low-density amorphous structure of InGaZnO4 at 5.53 grams per cubic centimetre, In atom (with a share of the trapped electrons; neighbours O at 2.14, 2.14, 2.31 and 2.58 Å; H at 2.31 Å; nearest metal Zn at 2.60 Å; 2.27 Å from the defect) at an O vacancy holding one H (charge -1; as H on metal; the missing O was bonded to 1 In and 2 Ga; nearest metals Ga at 1.6 Å, In at 2.3 Å, Ga at 2.6 Å, Zn at 3.5 Å and Ga at 3.5 Å) | r2SCAN ΔSCF (remark: not checked against measurements; a learned potential made the glass; metals trap two of the electrons, and in HSE06 such forms are almost never as stable as charge +1; includes a lasting rearrangement of the glass; without the cell's charged background, about 0.2 eV higher per unit of positive charge) | XPS chemical shift ΔEb of the In 3d level relative to its mean in the defect-free film -0.43 eV
amorphous HfO2 with 6.7 OH/nm², reaction O-H* + HfCp2Cl2 → O-Hf(C5H5)2Cl* + HCl (HfCp2Cl2 = dichlorobis(cyclopentadienyl)hafnium) at a full inhibitor layer of (dimethylamino)trimethylsilane (bound by SiMe3(NMe2) + H* → SiC3H9* + C2H7N; 2.5 per nm²), 1.19 nm² cell | ωB97M-V//r2SCAN+rVV10 (remark: not checked against measurements; one patch of a glass that a learned potential made) | ΔE‡ relative to the separated reactants 1.01 eV | Ea from the adsorbed state 1.96 eV | transition-state destabilization by the inhibitor (positive if raised), inhibited minus uninhibited surface at their respective best sites 1.62 eV | E(separated products) − E(separated reactants) 1.68 eV
sapphire (Al2O3), F-H pair (F_{O}–H_{i}), charge +1, spin 1/2, about C1 symmetry, nucleus: O with 4 Al at 1.86 to 1.98 Å and 1 H at 2.05 Å, 2.05 Å from the atom with the most spin | DD-PBE0 on HSE06 geometries (remark: this charge is never the stable one) | isotropic ¹⁷O hyperfine constant A_iso -29.6 MHz | uniaxial hyperfine constant b of the oxygen-17 nucleus (A∥ = a + 2b) -7.65 MHz | oxygen-17 quadrupole coupling constant (QCC) 2.24 MHz | integrated spin magnetization in the atom's Voronoi volume 0.040 electrons
near-interface regular Zn–O bond, a-HfO2 on a-InGaZnO4, 0.4 Å into the amorphous HfO2 from interface 1, total charge 0, reaction: Zn-O + H2O → Zn-OH + H-O | RPBE (remark: one path at one site in one model; not checked against measurements) | activation energy of the forward reaction 1.15 eV | reverse energy barrier 1.19 eV | EFS − EIS -0.03 eV